Computed values

crystal, space group, theory, energy relative to the R3m structure [meV/atom]
rock-salt SiC, Fm-3m, PET-MAD-S 1.6 (machine-learned potential), 796.9